Calculated properties

Within BEEF-vdW, As4Se3 in R-3m is found to have a ΔEf of -0.1 eV/atom.
Y3Sc2GaN6 in P3m1 was studied in r²SCAN, where its ΔEf equals -1.7 eV/atom.
Within TM, SrAgO2 in C2/m is found to have a ΔEf of -1.6 eV/atom.
Within r2SCAN+rVV10, HfZr2Pt3Ga3 in Amm2 (remark: doubtful: it includes the strain energy of another functional's geometry) is found to have a ΔEf of -1.1 eV/atom.
Within r2SCAN+D3(BJ)-ATM, Sc6WO12 in R-3 (remark: doubtful: it includes the strain energy of another functional's geometry) is found to have a ΔEf of -3.6 eV/atom. In experiments on it, the formation enthalpy is -6577.2 kJ/mol.
Within MS-PBEl, BaAuGa2Si in I4mm is found to have a ΔEf of -0.5 eV/atom.
Within rVV10, W2O2I3Br5 in P1 is found to have a ΔEf of -1.1 eV/atom.
Within GGA-PBEsol, MgY3O in Pmmm is found to have a ΔEf of -1.2 eV/atom.